{"compound": "B2 PdAl", "space_group": "Pm3̄m", "method": "DFT (PBEsol)", "electronic density of states near the Fermi level (within about 0.2 eV) [states/eV per atom]": 0.315, "mean Fermi velocity ⟨vF⟩ [10⁵ m/s]": 10.49}
{"compound": "dihafnium nitride (Hf₂N)", "space_group": "P4₂/mnm", "system": "+2.25% (001) biaxial strain, out-of-plane dimension fixed", "method": "DFT (PBEsol)", "electronic density of states near the Fermi level (within about 0.2 eV) [states/eV per atom]": 0.424, "mean in-plane stress (negative in compression) [GPa]": 10.01}
{"compound": "ordered Sn₀.₁₂₅Ge₀.₈₇₅", "space_group": "Cm", "method": "GFN1-xTB (tight binding)", "electronic density of states near the Fermi level (within about 0.2 eV) [states/eV per atom]": 0.024}
{"compound": "ReSeTe", "system": "nanosheet", "method": "vdW-DF", "electronic density of states near the Fermi level (within about 0.2 eV) [states/eV per atom]": 0.838, "average two-dimensional elastic modulus E2D [N/m]": 14.72}